DFT-r2SCAN run on amorphous InGaZnO4 generated with a cooling rate of 3 K/ps, O atom (bonded to 1 In, 1 Ga and 2 Zn; to 2 Ga and 2 Zn without the defect; 3.01 Å from the defect) at interstitial H (charge -1; as a hydroxyl; nearest metals Ga at 2.3 Å, Zn at 2.5 Å, Zn at 2.6 Å, In at 3.0 Å and Zn at 3.1 Å) (remark: such values missed their lab check; a learned potential made the glass; it may ionize in a larger cell; metals trap two of the electrons, and in HSE06 such forms are almost never as stable as charge +1) finished: oxygen-17 quadrupolar coupling C_Q = -2.23 MHz, asymmetry parameter η of the electric field gradient tensor = 0.82
LAK on r2SCAN geometries run on amorphous In-Ga-Zn oxide (In:Ga:Zn = 5:1:6), O atom (bonded to 3 In and 1 Zn at 2.12 to 2.19 Å), defect-free, quenched sample 2 (remark: such values missed their lab check; a learned potential made the glass; the sign means little, as η is near 1) finished: oxygen-17 quadrupolar coupling C_Q = -3.23 MHz